* RhAg8 [I4/mmm]: PBEsol E_form 0.09 eV atom⁻¹
* WTi2Si2C5 [R3m]: PBEsol E_form 0.05 eV atom⁻¹
* monoclinic Hf3Ni2SiGe3 [Cm]: PBEsol E_form -0.68 eV atom⁻¹
* monoclinic ZrSnGeSiO8 [Pm]: PBEsol E_form -2.32 eV atom⁻¹
* monoclinic lithium vanadium oxide (Li3VO4) [P2/c]: HSE06 E_form -2.38 eV atom⁻¹
* orthorhombic Rb3TaS2Se2 [Fmm2]: MACE-MPA-0 (machine-learned potential) E_form -1.21 eV atom⁻¹
* Ni7Zn3 [C2/m]: PBEsol E_form -0.15 eV atom⁻¹
* Pd5Sn [Cmme]: PET-OMat-S (machine-learned potential) E_form -0.36 eV atom⁻¹
* orthorhombic GeSi5 [Pmn21]: SCAN (remark: doubtful: it includes the strain energy of another functional's geometry) E_form 0.01 eV atom⁻¹
* orthorhombic Zr2TeSe3 [Pmn21]: LDA (remark: doubtful: it includes the strain energy of another functional's geometry) E_form -1.19 eV atom⁻¹
* PtAuAg2 [Pmm2]: vdW-DF-cx (remark: doubtful: it includes the strain energy of another functional's geometry) E_form 0.00 eV atom⁻¹
* monoclinic calcium manganese fluoride (CaMnF6) [C2/m]: HSE06 E_form -3.10 eV atom⁻¹
* monoclinic InGa3N3As [Cm]: r²SCAN+D4 E_form -0.18 eV atom⁻¹
* orthorhombic tantalum niobium phosphide (Ta3NbP4) [Imm2]: r2SCAN E_form -1.04 eV atom⁻¹
* Ti2TaP [Cmcm]: HSE06 E_form -0.90 eV atom⁻¹
* LaRuGe [P4/nmm]: PET-OMat-S (machine-learned potential) E_form -0.68 eV atom⁻¹
* tetragonal Mo2Pd3 intermetallic [I4/mmm]: SCAN+rVV10 (remark: doubtful: it includes the strain energy of another functional's geometry) E_form -0.04 eV atom⁻¹
* monoclinic Lu5Ir2 intermetallic [C2/c]: r2SCAN E_form -0.77 eV atom⁻¹
* tetragonal silver cadmium aluminum sulfide (AgCd2AlS4) [I-42m]: PBEsol E_form -0.69 eV atom⁻¹
* corundum-type Ti2O3 [R-3c]: MACE-MPA-0 (machine-learned potential) E_form -3.03 eV atom⁻¹ [experimental value: formation enthalpy = -1570 kJ/mol (298 K)]
* monoclinic MoReS3Se [P2/m]: r2SCAN (remark: doubtful: it includes the strain energy of another functional's geometry) E_form -0.64 eV atom⁻¹
* cubic cesium rubidium vanadium nitride (CsRbV2N4) [F-43m]: HSE06 E_form -0.84 eV atom⁻¹
* hexagonal yttrium manganese aluminum silicide (Y3MnAl3Si2) [P-62m]: PBEsol (remark: not the ground state) E_form -0.64 eV atom⁻¹
* orthorhombic barium bismuth iodide (Ba4BiI5) [Immm]: MACE-MPA-0 (machine-learned potential) E_form -1.71 eV atom⁻¹
* monoclinic ScAg8Zn2 intermetallic [C2/m]: HSE06 (remark: doubtful: it includes the strain energy of another functional's geometry) E_form -0.09 eV atom⁻¹
* orthorhombic Mg2CdS2Se [Cmc21]: LDA (remark: doubtful: it includes the strain energy of another functional's geometry) E_form -1.16 eV atom⁻¹
* monoclinic Ba2Mg2Ga intermetallic [C2/c]: HSE06 (remark: doubtful: it includes the strain energy of another functional's geometry) E_form -0.20 eV atom⁻¹
* Mg6ZnHgSe6Te2 [Cm]: HSE06 E_form -1.13 eV atom⁻¹
* rhombohedral barium platinum sulfide (Ba8Pt3S) [R-3m]: LDA (remark: doubtful: it includes the strain energy of another functional's geometry) E_form -0.75 eV atom⁻¹
* orthorhombic LaPdGa4 intermetallic [Cmcm]: PET-OMat-S (machine-learned potential) E_form -0.62 eV atom⁻¹
* monoclinic scandium tungsten carbide (Sc2W2C3) [C2/m]: r2SCAN E_form -0.57 eV atom⁻¹
* monoclinic La2Cu2Al3Ga3 intermetallic [C2]: MACE-MPA-0 (machine-learned potential) E_form -0.56 eV atom⁻¹